Simulation summary

When SrRhF6 [R-3, #148] (keeping the CaRhF6 lattice) is calculated with DFT-PBEsol, the lowest optical phonon at the zone centre (negative if imaginary) is 98.25 cm⁻¹.
When Eu2Cu2In [Immm] is calculated with DFT-r2SCAN, the lowest optical phonon at the zone centre (negative if imaginary) is 86.43 cm⁻¹.
We ran PET-MAD-S 1.6 (machine-learned potential) on CuBaF3 [Pm-3m, #221] and found that its lowest optical phonon at the zone centre (negative if imaginary) is -58.57 cm⁻¹.
We ran DFT-PBEsol on TiAuZnSi [Pmmm, #47] and found that its lowest optical phonon at the zone centre (negative if imaginary) is 85.27 cm⁻¹.
When H2SO4 [C2/c] (at 1.5 GPa) is calculated with HSE06+D3(BJ), the lowest optical phonon at the zone centre (negative if imaginary) is 55.95 cm⁻¹.
When Li2Ga2S3Se [C2, #5] is calculated with DFT-PBEsol, the lowest optical phonon at the zone centre (negative if imaginary) is 90.61 cm⁻¹, the mean electronic relative permittivity is 5.293 and the long-wavelength refractive index (mean over directions) is 2.301.
We ran PET-OMat-S (machine-learned potential) on GaAl2BSb4 [R3m, #160] and found that its lowest optical phonon at the zone centre (negative if imaginary) is 41.04 cm⁻¹.
We ran DFT-PBEsol on MgPtCuTl [F-43m, #216] and found that its lowest optical phonon at the zone centre (negative if imaginary) is 78.33 cm⁻¹.